compound & symmetry & system & method & remark & VBM depth below vacuum [eV] \\
\hline
Al$_{4}$Ga$_{2}$Se$_{5}$S & - & 2D sheet & DFT (PBE) & doubtful & 6.0 \\
(010)-oriented In$_{3}$PAsSb surface & #8 & film thickness 8.9 Å & optB86b-vdW & - & 5.0 \\